Calculated properties

aqueous-phase [BaBr(H2O)7]+, distorted dodecahedral, singlet / ωB97M-V/SMD//B3LYP-D4 with no outer waters / Ba–Br Wiberg bond index 0.07 / WBI for the Ba–O_water bond 0.04